{"compound": "CaLaON", "space_group": "P4/mmm", "method": "DFT-r2SCAN", "band gap pressure coefficient [meV/GPa]": -40.3, "theoretical volume deformation potential of the band gap aV [eV]": 4.89, "theoretical direct-gap volume deformation potential aV [eV]": 4.98, "bulk modulus (K) [GPa]": 121}
{"compound": "La4Si2O7S3", "space_group": "I41/amd", "method": "DFT-r2SCAN", "band gap pressure coefficient [meV/GPa]": 14.9, "theoretical volume deformation potential of the band gap aV [eV]": -1.67, "theoretical direct-gap volume deformation potential aV [eV]": -1.68, "bulk modulus (K) [GPa]": 113}
{"compound": "Ba4Zr3TiO12", "space_group": "P4/mmm", "method": "DFT-r2SCAN", "band gap pressure coefficient [meV/GPa]": 15.7, "theoretical volume deformation potential of the band gap aV [eV]": -2.60, "bulk modulus (K) [GPa]": 166}
{"compound": "Na3AlS3", "space_group": "P21/c", "method": "DFT-r2SCAN", "band gap pressure coefficient [meV/GPa]": 147, "theoretical volume deformation potential of the band gap aV [eV]": -4.26, "theoretical direct-gap volume deformation potential aV [eV]": -4.73, "bulk modulus (K) [GPa]": 28.9}
{"compound": "La2O2(O2)", "space_group": "Immm", "method": "DFT-r2SCAN", "band gap pressure coefficient [meV/GPa]": -4.2, "theoretical volume deformation potential of the band gap aV [eV]": 0.40, "theoretical direct-gap volume deformation potential aV [eV]": 0.40, "bulk modulus (K) [GPa]": 94.8}
{"compound": "YFeTeO6", "space_group": "P-31c", "method": "r2SCAN+U", "band gap pressure coefficient [meV/GPa]": 3.1, "theoretical volume deformation potential of the band gap aV [eV]": -0.47, "theoretical direct-gap volume deformation potential aV [eV]": -0.47, "volume scaling exponent of the magnetic moment": 0.02, "bulk modulus (K) [GPa]": 152}
{"compound": "ZrTiMoO6", "space_group": "Pc", "method": "r2SCAN+U", "band gap pressure coefficient [meV/GPa]": -8.9, "theoretical volume deformation potential of the band gap aV [eV]": 1.97, "theoretical direct-gap volume deformation potential aV [eV]": 1.97, "volume scaling exponent of the magnetic moment": 0.24, "bulk modulus (K) [GPa]": 221}
{"compound": "hexagonal perovskite RbNiCl3", "method": "r2SCAN+U", "band gap pressure coefficient [meV/GPa]": -31.7, "theoretical volume deformation potential of the band gap aV [eV]": 0.64, "theoretical direct-gap volume deformation potential aV [eV]": 0.73, "volume scaling exponent of the magnetic moment": 0.03, "bulk modulus (K) [GPa]": 20.1}
{"compound": "Bi2InCrO6", "space_group": "P21/c", "method": "r2SCAN+U", "band gap pressure coefficient [meV/GPa]": 14.2, "theoretical volume deformation potential of the band gap aV [eV]": -2.37, "theoretical direct-gap volume deformation potential aV [eV]": -2.37, "volume scaling exponent of the magnetic moment": 0.16, "bulk modulus (K) [GPa]": 167}
{"compound": "Ba4BiSbO8", "space_group": "Cmmm", "method": "DFT-r2SCAN", "band gap pressure coefficient [meV/GPa]": 7.9, "theoretical volume deformation potential of the band gap aV [eV]": -0.80, "theoretical direct-gap volume deformation potential aV [eV]": -2.35, "bulk modulus (K) [GPa]": 101}
{"compound": "C14H16", "space_group": "P-1", "method": "r2SCAN+rVV10", "band gap pressure coefficient [meV/GPa]": -54.6, "theoretical volume deformation potential of the band gap aV [eV]": 0.60, "theoretical direct-gap volume deformation potential aV [eV]": 0.78, "bulk modulus (K) [GPa]": 11.1}
{"compound": "AgPd(CO3)2", "space_group": "P-1", "method": "DFT-r2SCAN", "band gap pressure coefficient [meV/GPa]": -32.1, "theoretical volume deformation potential of the band gap aV [eV]": 2.39, "theoretical direct-gap volume deformation potential aV [eV]": 2.18, "volume scaling exponent of the magnetic moment": -0.15, "bulk modulus (K) [GPa]": 74.4}
{"compound": "LiCoInF6", "space_group": "P42nm", "method": "r2SCAN+U", "band gap pressure coefficient [meV/GPa]": 7.2, "theoretical volume deformation potential of the band gap aV [eV]": -0.56, "theoretical direct-gap volume deformation potential aV [eV]": -0.56, "volume scaling exponent of the magnetic moment": -0.01, "bulk modulus (K) [GPa]": 76.7}
{"compound": "C2H2Cl2N2PbS2", "space_group": "P212121", "method": "r2SCAN+rVV10", "band gap pressure coefficient [meV/GPa]": -153, "theoretical volume deformation potential of the band gap aV [eV]": 2.92, "bulk modulus (K) [GPa]": 19.2}
{"compound": "MgPtO3", "space_group": "R3c", "method": "DFT-r2SCAN", "band gap pressure coefficient [meV/GPa]": 17.2, "theoretical volume deformation potential of the band gap aV [eV]": -3.45, "theoretical direct-gap volume deformation potential aV [eV]": -3.52, "bulk modulus (K) [GPa]": 201}
{"compound": "Gd2Ge2O7", "space_group": "P41212", "method": "DFT-r2SCAN", "band gap pressure coefficient [meV/GPa]": 30.0, "theoretical volume deformation potential of the band gap aV [eV]": -4.28, "theoretical direct-gap volume deformation potential aV [eV]": -4.28, "volume scaling exponent of the magnetic moment": 0.02, "bulk modulus (K) [GPa]": 143}